First-principles data

a learned potential, quasi-harmonic to first order, on a structure that the potential relaxed and DFT didn't run on Co₅Be₃GeSi [R3m, rhombohedral] finished: mean linear thermal expansion at 300 K by a learned potential = 9.7 10⁻⁶/K, mean linear thermal expansion from 300 to 1000 K by a learned potential = 11.1 10⁻⁶/K, mean Grüneisen parameter at 300 K by a learned potential = 1.68, thermal pressure coefficient at 300 K by a learned potential = 5.95 MPa/K, thermal expansion along a at 300 K by a learned potential = 9.7 10⁻⁶/K, thermal expansion along b at 300 K by a learned potential = 9.7 10⁻⁶/K
r2SCAN+rVV10, for the best-conducting or the mean polarisation run on Rb3In3BiSb2 [P4/nmm] finished: photon energy at which transitions between bands give an ε2 of 1 for the best-conducting or the mean polarisation = 0.40 eV
r2SCAN run on IrPTe [P2₁3, cubic], (2 0 1) face finished: surface energy = 1.4 J/m²
MPB, on r2SCAN with the gap of HSE06 run on B₂₂P₃S₄ [P3̄m1, trigonal] finished: shortest wavelength at which a waveguide's dispersion is anomalous = 508 nm
r2SCAN run on MgFeH₃ [Pm3̄m, cubic] finished: bulk modulus = 125 GPa
r2SCAN+rVV10 run on Te₃Se₃ [R3, rhombohedral] finished: bulk modulus = 19 GPa
r2SCAN run on Cs₈Ag [I4/m, tetragonal] finished: density = 2.11 g/cm³, cohesive energy = 0.87 eV/atom, states at Fermi level = 0.936 per eV per atom
HSE06 run on Be₃AlN₃ [P3̄1m, trigonal] finished: calculated band gap = 5.2 eV
perturbation theory (r2SCAN) run on AgScSe₂ [P3m1, trigonal], temperature: 900, bands: hse06, carriers: electrons, doping: 19 finished: electronic permittivity, as AMSET was given it = 8.4
r2SCAN run on Mg₃B₇ [P6/m, hexagonal] finished: net magnetic moment = 0.0 μB per atom
r2SCAN run on Hf₅BN₄ [I4/m, tetragonal] finished: net magnetic moment = 0.0 μB per atom
HSE06 run on Si₅As₂ [C2/m, monoclinic] finished: calculated least direct gap = 1.51 eV